First-principles data

At the rev-vdW-DF2 level, an ordered monolayer of the phosphonic acid C10H6F17O3P (R-PO(OH)2 → RPO3H* + H*, R = 1H,1H,2H,2H-perfluorodecyl, H* on a surface anion) on rutile SnO$_{2}$, clean (110) surface (3.11 molecules per nm², 2 per cell) (remark: sensitive to the slab's thickness; a proton has passed between the heads, so the equation gives their average form) shows a number of gauche defects in the chains of 1 per cell, an average number of bonds to the surface of 1.5 per molecule and an average distance from the adsorbate's O to the surface Sn atoms it is bonded to of 2.10 Å.
At the rev-vdW-DF2 level, an ordered monolayer of the carboxylic acid C5H10O2 (R-COOH → RCOO* + ½ H2, R = butyl) on (111) face of bare platinum (3.75 molecules per nm², 1 per cell) shows a number of gauche defects in the chains of 0 per cell, an average number of bonds to the surface of 2 per molecule and an average distance from the adsorbate's O to the surface Pt atoms it is bonded to of 2.12 Å.
According to rev-vdW-DF2, an ordered monolayer of the thiol C11H25NS (R-SH → RS* + ½ H2, R = 11-aminoundecyl) on (110) face of bare tantalum (4.35 molecules per nm², 1 per cell) has a number of gauche defects in the chains of 0 per cell, an average number of bonds to the surface of 4 per molecule and an average distance from the adsorbate's S to the surface Ta atoms it is bonded to of 2.59 Å.
According to rev-vdW-DF2, an ordered monolayer of the carboxylic acid C9H18O2 (R-COOH → RCOO* + ½ H2, R = octyl) on bare CoSi2(111), ending in a Si-Co-Si trilayer (3.28 molecules per nm², 2 per cell) has a number of gauche defects in the chains of 0 per cell, an average number of bonds to the surface of 2 per molecule, an average distance from the adsorbate's O to the surface Si atoms it is bonded to of 1.84 Å and an adsorbate oxygen to surface cobalt bond length of 2.00 Å.
At the rev-vdW-DF2 level, an ordered monolayer of the phosphonic acid C4H11O3P (R-PO(OH)2 → RPO3H* + H*, R = butyl, H* on a surface anion) on bare tetragonal SrTiO3(001), TiO2-ended (3.3 molecules per nm², 1 per cell) shows a number of gauche defects in the chains of 0 per cell, an average number of bonds to the surface of 2 per molecule and an average distance from the adsorbate's O to the surface Ti atoms it is bonded to of 2.00 Å.
At the rev-vdW-DF2 level, an ordered monolayer of the carboxylic acid C12H25NO2 (R-COOH → RCOO* + H*, R = 11-aminoundecyl, H* on a surface anion) on pristine AlN(10-10) (3.24 molecules per nm², 1 per cell) shows a number of gauche defects in the chains of 0 per cell, an average number of bonds to the surface of 2 per molecule and an average distance from the adsorbate's O to the surface Al atoms it is bonded to of 1.89 Å.
At the rev-vdW-DF2 level, an ordered monolayer of the thiol C10H5F17S (R-SH → RS* + ½ H2, R = 1H,1H,2H,2H-perfluorodecyl) on pristine ZrN(100) (3.18 molecules per nm², 2 per cell) shows a number of gauche defects in the chains of 0 per cell, an average number of bonds to the surface of 2 per molecule and an average distance from the adsorbate's S to the surface Zr atoms it is bonded to of 2.74 Å.
At the rev-vdW-DF2 level, an ordered monolayer of the phosphonic acid C8H19O3P (R-PO(OH)2 → RPO3H* + ½ H2, R = octyl) on unpassivated θ-TaN(0001), Ta-terminated (3.36 molecules per nm², 1 per cell) (remark: a packing that reacted further is lower, so the layer may not last) shows a number of gauche defects in the chains of 0 per cell, an average number of bonds to the surface of 3 per molecule and an average distance from the adsorbate's O to the surface Ta atoms it is bonded to of 2.27 Å.
According to rev-vdW-DF2, an ordered monolayer of the carboxylic acid C12H22O2 (R-COOH → RCOO* + H*, R = undec-10-enyl, H* on a surface anion) on HfO$_{2}$(001) (monoclinic, clean surface) (3.79 molecules per nm², 1 per cell) (remark: includes a rearrangement of the surface) has a number of gauche defects in the chains of 0 per cell, an average number of bonds to the surface of 3 per molecule and an average distance from the adsorbate's O to the surface Hf atoms it is bonded to of 2.34 Å.
According to rev-vdW-DF2, an ordered monolayer of the amine C18H39N (R-NH2 → RNH2*, R = octadecyl) on bare wurtzite ZnO(10-10) (4.47 molecules per nm², 3 per cell) has a number of gauche defects in the chains of 0 per cell, an average number of bonds to the surface of 1 per molecule and an average distance from the adsorbate's N to the surface Zn atoms it is bonded to of 2.11 Å.
At the rev-vdW-DF2 level, an ordered monolayer of the carboxylic acid C12H25NO2 (R-COOH → RCOO* + ½ H2, R = 11-aminoundecyl) on bare TiN(100) (3.74 molecules per nm², 1 per cell) shows a number of gauche defects in the chains of 0 per cell, an average number of bonds to the surface of 2 per molecule and an average distance from the adsorbate's O to the surface Ti atoms it is bonded to of 2.08 Å.
At the rev-vdW-DF2 level, an ordered monolayer of the phosphonic acid C8H19O3P (R-PO(OH)2 → RPO3H* + H*, R = octyl, H* on a surface anion) on bare MgO(100) (3.79 molecules per nm², 1 per cell) shows a number of gauche defects in the chains of 0 per cell, an average number of bonds to the surface of 2 per molecule and an average distance from the adsorbate's O to the surface Mg atoms it is bonded to of 2.05 Å.
At the rev-vdW-DF2 level, an ordered monolayer of the phosphonic acid C6H6F9O3P (R-PO(OH)2 → RPO3H* + H*, R = 1H,1H,2H,2H-perfluorohexyl, H* on a surface anion) on bare monoclinic WO3(001) (3.69 molecules per nm², 2 per cell) (remark: protons moved, so the layer isn't quite the equation's product) shows a number of gauche defects in the chains of 0 per cell, an average number of bonds to the surface of 1 per molecule and an average distance from the adsorbate's O to the surface W atoms it is bonded to of 2.16 Å.
At the rev-vdW-DF2 level, an ordered monolayer of the phosphonic acid C4H11O3P (R-PO(OH)2 → RPO3H* + ½ H2, R = butyl) on (0001) face of bare rhenium (5.08 molecules per nm², 1 per cell) shows a number of gauche defects in the chains of 0 per cell, an average number of bonds to the surface of 3 per molecule and an average distance from the adsorbate's O to the surface Re atoms it is bonded to of 2.28 Å.
According to rev-vdW-DF2, an ordered monolayer of the carboxylic acid C12H24O3 (R-COOH → RCOO* + ½ H2, R = 11-hydroxyundecyl) on (111) face of bare rhodium (5.36 molecules per nm², 1 per cell) has a number of gauche defects in the chains of 0 per cell, an average number of bonds to the surface of 2 per molecule and an average distance from the adsorbate's O to the surface Rh atoms it is bonded to of 2.08 Å.